First-principles data

AgMn2InTe4 in I-42m | r2SCAN+rVV10 and PBEsol+U | peak electromechanical coupling k² of the shear thickness mode 0.2 % | highest transverse thin-film piezoelectric coefficient e31,f 0.07 C/m² | maximum energy harvesting figure of merit 0.05 GPa
RhSnSbO₆ in P4₂nm | r2SCAN + spin-orbit coupling (remark: The undoped crystal's own electrons and holes change the coefficient by 10 μV/K or more up to 10¹⁸ per cm³ at 900 K, and the second set's often at heavier doping and lower temperature too. Those values hang on the gap, and on giving electrons and holes the same relaxation time. r2SCAN usually makes a gap too narrow. HSE06 gives these bands a gap of 2.64 eV; The holes are so heavy that they may hop rather than move in bands, which the calculation assumes) | undoped a-axis Seebeck coefficient at 900 K -722 μV/K | intrinsic Scc(900 K) -720 μV/K
rock-salt thorium monocarbide | PBEsol + spin-orbit coupling | critical temperature for superconductivity with Coulomb parameter μ* = 0.10 18 K | critical temperature for superconductivity with Coulomb parameter μ* = 0.16 11 K
Cu2HgSnTe2S2 in C2 | r2SCAN + spin-orbit coupling (remark: The undoped crystal's own electrons and holes change the coefficient by 10 μV/K or more up to 10¹⁹ per cm³ at 300 K, up to 10²⁰ at 600 K and up to 10²⁰ at 900 K, and the second set's often at heavier doping and lower temperature too. Those values, of which some even have their sign reversed, hang on the gap, and on giving electrons and holes the same relaxation time. r2SCAN usually makes a gap too narrow. HSE06 gives these bands a gap of 0.51 eV) | 300 K conductivity-to-relaxation-time ratio (undoped) 0.40 ×10¹⁸ per Ω m s | 600 K conductivity-to-relaxation-time ratio (undoped) 1.6 ×10¹⁸ per Ω m s | 900 K conductivity-to-relaxation-time ratio (undoped) 4.0 ×10¹⁸ per Ω m s
Ba₃AgSbO₆ in R3̄c | r²SCAN | computed Eg (direct) 2.89 eV | computed energy gap including spin-orbit interaction 2.54 eV
ErBi2O4Cl in P4/mmm | r²SCAN | highest longitudinal-optic (LO) polar mode frequency 558 cm^-1
K2SO3 in P-3m1 | r²SCAN | phonon cut-off frequency ν_max 1024 cm^-1 | highest zone-centre LO frequency 1024 cm^-1 | phonon band center 327 cm^-1 | TD derived from the average phonon frequency 628 K | largest gap in the vibrational density of states (VDOS) 314 cm^-1 | zero-point energy (ZPE) 60.9 meV per atom
calcium peroxide in C2/c | r²SCAN | electron polaron coupling constant α 4.45 | electron-polaron binding energy Eb 271 meV | averaged LO-phonon energy ELO 56 meV
copper thiophosphate in I4̄2m | r²SCAN | static εr 10.7
NaSr₂IO₆ in P2₁/c | r²SCAN | I rms displacement from equilibrium along a, ⟨u_a²⟩^(1/2), at 298 K 0.062 Å | √⟨u_b²⟩ of I at 298 K 0.064 Å | u_rms of I along c at 298 K 0.061 Å | O rms displacement from equilibrium along a, ⟨u_a²⟩^(1/2), at 298 K 0.099 Å | √⟨u_b²⟩ of O at 298 K 0.103 Å | u_rms of O along c at 298 K 0.100 Å
Au₃NbTe₄ in P4̄3m | HSE | electronic dielectric constant 9.08 | optical refractive index 3.01 | birefringence 0.000 | below-bandgap Fresnel reflectance 0.252 | optical polarizability 41.7 Å³ per formula unit
MgS2 in Pa-3, electrons | HSE06 + spin-orbit coupling | thermoelectric power at 300 K and a carrier density of 1e+18 cm⁻³ -641 μV/K | thermoelectric power at 300 K and a carrier density of 1e+19 cm⁻³ -443 μV/K | thermoelectric power at 300 K and a carrier density of 1e+20 cm⁻³ -250 μV/K | thermoelectric power at 300 K and a carrier density of 1e+21 cm⁻³ -97 μV/K
Ba₂CaSnS₄ in P2/m, conduction electrons | HSE06 + spin-orbit coupling | thermoelectric power at 600 K and a carrier density of 1e+18 cm⁻³ -597 μV/K | thermoelectric power at 600 K and a carrier density of 1e+19 cm⁻³ -400 μV/K | thermoelectric power at 600 K and a carrier density of 1e+20 cm⁻³ -212 μV/K | thermoelectric power at 600 K and a carrier density of 1e+21 cm⁻³ -75 μV/K
anti-Ruddlesden-Popper Sr4Sb2O in I4/mmm | HSE06 + spin-orbit coupling | 900 K conductivity-to-relaxation-time ratio (undoped) 0.0010 ×10¹⁸ per Ω m s
LiNbO3-type PbZnO₃, free holes | r2SCAN + spin-orbit coupling (remark: The undoped crystal's own electrons and holes change the coefficient by 10 μV/K or more up to 10¹⁹ per cm³ at 300 K, up to 10²⁰ at 600 K and up to 10²¹ at 900 K, and the second set's often at heavier doping and lower temperature too. Those values, of which some even have their sign reversed, hang on the gap, and on giving electrons and holes the same relaxation time. r2SCAN usually makes a gap too narrow. HSE06 gives these bands a gap of 1.19 eV) | thermoelectric power at 900 K and a carrier density of 1e+18 cm⁻³ -119 μV/K | thermoelectric power at 900 K and a carrier density of 1e+19 cm⁻³ -114 μV/K | thermoelectric power at 900 K and a carrier density of 1e+20 cm⁻³ 19 μV/K | thermoelectric power at 900 K and a carrier density of 1e+21 cm⁻³ 241 μV/K
Ba3ZnRu2O9 in P-3m1, at 300 K | r²SCAN | lattice contribution to the thermal conductivity 4.3 W/m·K | lattice contribution to thermal conductivity in the isotopically pure limit 4.3 W/m·K | lattice thermal conductivity of a polycrystal with 100 nm grains 3.3 W/m·K | lattice thermal diffusivity (D_lat) 1.6 mm²/s | CV 2.61 MJ/(m³ K) | mode-heat-capacity-weighted average anharmonic linewidth as a percentage of frequency 2.0